Simulation summary

Q: What does r2SCAN give for a (100)-oriented CuAg3 surface (P4/nmm) (slab thickness = 8.5 Å)?
A: The mean distance to the closest neighbouring atom is 2.678 Å, the film thickness measured between the outermost atomic centers is 7.213 Å and the shortest interatomic distance is 2.400 Å.

Q: What does HSE06 give for a (110)-oriented Ru4Nb3Ta surface (P4/mmm) (slab thickness = 4.3 Å)?
A: The calculated E_gap is 0.00 eV.

Q: What does PBEsol give for a (010)-oriented SnAg2Pd3 surface (Cmmm) (slab thickness = 18.4 Å)?
A: The average DOS within approximately ±0.2 eV of the Fermi level is 0.251 states/eV per atom.

Q: What does vdW-DF-C09 give for a Co substitutional on Zn (Co_Zn) in cubic spinel zinc gallate (site fraction 1/4) (remark: doubtful: it includes the strain energy of another functional's geometry)?
A: The substitutional energy is 2.35 eV.

Task: estimate the MACE-MPA-0 (machine-learned potential) result for Ga3NiRh2 (P4/mmm).
Answer: mean atomic volume 13.5 Å^3/atom

Task: estimate the r2SCAN+SOC result for an In substitutional on Ag (In_Ag) in Zn4AgBa2Ge3 (P-4m2) (site fraction 1/4) (remark: doubtful: it includes the strain energy of another functional's geometry).
Answer: substitutional energy -0.36 eV

Q: What does HSE06 give for a (11-20)-oriented InTi3S6 surface (R-3) (slab thickness = 5.8 Å) (remark: doubtful: it includes the strain energy of another functional's geometry)?
A: The E_surf is 0.35 J/m2.

Q: What does LDA give for a neutral Zn vacancy (site 3 of 5) in Ca2Zn7Al (P-4m2) (30-atom cell, from the pure elements) (remark: doubtful: it includes the strain energy of another functional's geometry)?
A: The E_f is 1.46 eV.